Computed values

tetragonal BaTiO3 (P4mm), -0.5% biaxial strain in the (100) plane by GW (G0W0@PBE) => calculated smallest direct gap 3.786 eV; vs measured: unstrained BaTiO3 (tetragonal, P4mm): smallest direct gap = 3.13 eV (single crystal, 298 K, from k^2 extrapolation, optical absorption edge)
Sb2Se2Te (No. 166), ε_[1-100] = -1.5%, uniaxial by HSE06@PBE => calculated smallest direct gap 0.425 eV
MgSc2GeO6 (No. 14), at p = 10 GPa by optB88-vdW => calculated smallest direct gap 4.640 eV
GaTe, sheet by HSE06@PBE => calculated smallest direct gap 2.735 eV